First-principles data

Calculations on ZnLiCu2La4Si4 (Imm2, orthorhombic) with r2SCAN (remark: doubtful: the cell and its end members may not have kept one structure) yield an excess enthalpy over a mechanical mixture of P-6m2 La2CuZnSi2 and P-6m2 La2CuLiSi2 of 3.745 meV/atom.
Calculations on Pt2RuNb (P4/mmm, tetragonal) with PET-MAD-S 1.6 (machine-learned potential) yield a GH of 149.2 GPa, a polycrystalline Young's modulus (Hill) of 369.4 GPa, an elastic stiffness c11 of 386.0 GPa, an elastic stiffness c12 of 175.7 GPa, an elastic stiffness c13 of 144.8 GPa and an elastic stiffness c33 of 411.9 GPa.
With PBEsol, we obtain for Mg4Cd2TeSe5 (P1) (+2% uniaxial strain along [001]) a lattice constant a of 7.434 Å, a b lattice parameter of 7.373 Å, a lattice parameter c of 7.578 Å, a density ρ of 4.176 g/cc, an average nearest-neighbour interatomic distance of 2.600 Å and a shortest center-to-vertex distance in the Mg coordination polyhedron of 2.563 Å.
Calculations on SnTa2 (P6_3/mmc, hexagonal) (fixed Ta2Al cell) with LDA yield an average DOS within approximately ±0.2 eV of the Fermi level of 0.723 states/eV per atom.
Calculations on Sc3TiAu4 (P4/mmm) with MACE-MPA-0 (machine-learned potential) yield a frequency of the lowest Γ-point optical mode (negative values denote imaginary frequencies) of 41.18 cm-1.
With DD-PBE0, we obtain for C4F12P2 (P-1) (at 1 GPa) a calculated Eg of 7.18 eV.
With PET-OMAD-S (machine-learned potential), we obtain for ordered Mg0.5Cd0.25Zn0.25Te (R3m, rhombohedral) (remark: without LO-TO splitting) an ω_max(Γ) of 248 cm-1.
With HSE06, we obtain for Zn3Cd4Te7 (R3m, rhombohedral) a calculated Eg of 1.62 eV.